amorphous In-Zn-O with In:Zn = 2:1, In atom (neighbours O at 2.08, 2.11, 2.17, 2.25 and 2.35 Å; H at 1.81 Å; nearest metal Zn at 3.03 Å; 1.81 Å from the defect) at interstitial H (charge -1; as H on metal; nearest metals In at 1.8 Å, In at 1.8 Å, In at 3.2 Å, In at 3.5 Å and In at 3.6 Å) by LAK ΔSCF on r2SCAN geometries (remark: not checked against measurements; a learned potential made the glass; usually not the lowest form at this charge; includes a lasting rearrangement of the glass; without the cell's charged background, about 0.2 eV higher per unit of positive charge) => E_B(In 3d) − ⟨E_B(In 3d, defect-free film)⟩ -0.30 eV
SiH₂I₂* → SiHI₂* + H* on Si-terminated TaSi₂(101̄2) with 11.8 Si/nm² preadsorbed, 1.53 nm² cell by r2SCAN+rVV10//rev-vdW-DF2 (remark: the same calculation in rev-vdW-DF2 missed its lab check on clean surfaces' barriers) => activation barrier relative to the adsorbed reactant 0.42 eV, E_a of the reverse step, with the products adsorbed apart as the reference 1.74 eV, apparent activation barrier, referenced to the gas-phase reactant -0.25 eV